First-principles data

DFT (r2SCAN) gives ZrTi2CuIn2 in I4/mmm a volume of 18 Å³/atom.

DFT (r2SCAN) predicts that Zr3VIn2C2 in P3m1 has a volume of 17 Å³/atom.